Computed values

Formula	System	Theory	Mean distance from Si to 3 O neighbours (for the defect's Si) [Å]	Net spin moment [μB]
α-alumina	(La_Al + Si_Al) complex, defect charge -1, C1 point symmetry	r2SCAN meta-GGA	1.702	0